Calculated properties

| Compound | Symmetry | Case | Method | Substitution energy [eV] |
|---|---|---|---|---|
| A15 V$_3$Si | Pm-3n | Be substituting for Si, on 1 of 8 sublattice sites | SevenNet-0 (machine-learned potential) | 1.74 |